| Compound | Case | Theory | Remark | Result |
|---|---|---|---|---|
| B substituting for Se in free-standing monolayer InSe | - | DFT-HSE06 | the defect holds the carrier little better than the perfect sheet does; such values missed their lab check | transition level above valence band (+2/+1) -0.42 eV; transition level below conduction band (+2/+1) 2.69 eV; transition level relative to the vacuum level (+2/+1) -6.85 eV |
| a-In–Ga–Zn–O with cation ratio In:Ga:Zn = 2:1:1 | Ga atom (with a share of the trapped electrons; neighbours O at 1.82, 1.90 and 1.95 Å; nearest metal In at 2.71 Å; 1.67 Å from the defect) at an O vacancy (charge 0; the missing O was bonded to 1 In and 2 Ga; nearest metals In at 1.5 Å, Ga at 1.7 Å, Ga at 2.8 Å, Zn at 3.2 Å and Zn at 3.3 Å) | DFT-r2SCAN | a learned potential made the glass | gain of s electrons in the atom's sphere (relative to the same atom without the defect) 0.07 |